Simulation summary

Formula; Case; Theory; Remark; Calculated band gap E_g (counting any defect levels) [eV]
tetragonal (P42/nmc) ZrO2 with Gd on 18.8% of the cation sites and compensating vacancies on 4.69% of the O sites; stress-free, one quasi-random Zr26Gd6O61 cell; HSE; "not checked against measurements; the tetragonal cell is distorted, and is tetragonal only on average; nearer to cubic than to tetragonal; 4f levels left out"; 5.40